triclinic Fe4Co6NiPd5 in P-1, #2 / HISS / density of states within about 0.4 eV of the Fermi level: 0.272 states/eV per atom / spin polarisation near the Fermi level: -18.24 % / largest spin moment on one atom: 3.279 μB
hexagonal Zr5Ge3N in P63/mcm, #193 / rMS-RPBEl / density of states within about 0.4 eV of the Fermi level: 0.448 states/eV per atom
L12 NbRu3, Gd_Nb, sublattice concentration 1/8 / PBEsol / density of states within about 0.4 eV of the Fermi level: 1.144 states/eV per atom / spin polarisation near the Fermi level: 0.95 % / net spin moment of the cell: 6.891 μB / largest spin moment on one atom: 6.919 μB
orthorhombic AuSbTe2 in Cmmm, #65, neutral Sb_Te, 32-site supercell / HSEsol / density of states within about 0.4 eV of the Fermi level: 0.401 states/eV per atom
A15 Mo3Sn in Pm-3n, Al substituting for Sn, 1 in 8 / r2SCAN / density of states within about 0.4 eV of the Fermi level: 0.540 states/eV per atom
Cr3C2 in Cmcm, V substituting for Cr (site 1 of 2), 1 in 18 / HSE03+SOC / density of states within about 0.4 eV of the Fermi level: 0.550 states/eV per atom
tetragonal TaPd in P4/nmm, #129, Mn_Ta, sublattice concentration 1/16 / r2SCAN / density of states within about 0.4 eV of the Fermi level: 0.479 states/eV per atom / spin polarisation near the Fermi level: 6.18 % / net spin moment of the cell: 4.628 μB / largest spin moment on one atom: 4.097 μB
trigonal Ba2Zn6Sn3 in P31m, #157 / MS0 / density of states within about 0.4 eV of the Fermi level: 0.260 states/eV per atom
triclinic Nb4W3 in P1, #1, neutral Vac_W (next to 9 Nb and 5 W), 35-site supercell / BEEF-vdW / density of states within about 0.4 eV of the Fermi level: 0.861 states/eV per atom
L12 ScAl3 in Pm-3m / WC / density of states within about 0.4 eV of the Fermi level: 0.328 states/eV per atom
rhombohedral Y2Hf3Zn2 in R3m, #160, Ga_Zn (next to 4 Hf, 4 Y and 3 Zn), sublattice concentration 1/8 / HISS / density of states within about 0.4 eV of the Fermi level: 0.526 states/eV per atom
monoclinic ZrV6Sn4 in C2/m, #12, neutral vanadium on the Sn site (10-fold site), 33-site supercell / r2SCAN / density of states within about 0.4 eV of the Fermi level: 0.678 states/eV per atom
tetragonal Ni5GeAs in P4/mmm, #123, neutral Vac_Ni (10-fold site), 28-site supercell / HSEsol / density of states within about 0.4 eV of the Fermi level: 0.373 states/eV per atom
tetragonal Ti3Fe2Al in P4/mmm, #123, neutral Fe_Ti (13-fold site), 24-site supercell / mBEEF / density of states within about 0.4 eV of the Fermi level: 0.632 states/eV per atom / spin polarisation near the Fermi level: 12.88 % / net spin moment of the cell: 6.607 μB / largest spin moment on one atom: 2.786 μB
NbV2Ga2 in C2/m / TASK / density of states within about 0.4 eV of the Fermi level: 0.538 states/eV per atom
Ba2CuO2F2 in I4/mmm, neutral O interstitial, 35-atom cell / r2SCAN / density of states within about 0.4 eV of the Fermi level: 0.153 states/eV per atom
rhombohedral Ca4PdAu2Ag in R-3m, #166, neutral Vac_Au, 32-site supercell / PBEsol / density of states within about 0.4 eV of the Fermi level: 0.556 states/eV per atom
trigonal Pt2Al3 in P-3m1, #164, Ru_Pt, sublattice concentration 1/18 / r2SCAN / density of states within about 0.4 eV of the Fermi level: 0.208 states/eV per atom
tetragonal TiCoNi2 in P4/mmm, #123, Zn_Ni, sublattice concentration 1/16 / PBEsol / density of states within about 0.4 eV of the Fermi level: 0.773 states/eV per atom / spin polarisation near the Fermi level: -25.67 % / net spin moment of the cell: 3.589 μB / largest spin moment on one atom: 0.366 μB
monoclinic ZrTi3Ge3Si5 in P2, #3 / SOGGA / density of states within about 0.4 eV of the Fermi level: 0.379 states/eV per atom
tetragonal Cs5Hg19 in I4/m, #87, Al_Hg (4-fold site), sublattice concentration 1/19 / r2SCAN / density of states within about 0.4 eV of the Fermi level: 0.436 states/eV per atom
rhombohedral AgIn4SbSe8 in R3m, #160, neutral Vac_Se (next to 1 Ag and 3 In), 28-site supercell / HSE06 / density of states within about 0.4 eV of the Fermi level: 0.179 states/eV per atom
hexagonal Mg5ZnGa2 in P63/mmc, #194, Ca_Mg (4-fold site), sublattice concentration 1/30 / PBEsol / density of states within about 0.4 eV of the Fermi level: 0.295 states/eV per atom
Mg5La6Ag in Cmmm / r²SCAN+SOC / density of states within about 0.4 eV of the Fermi level: 0.996 states/eV per atom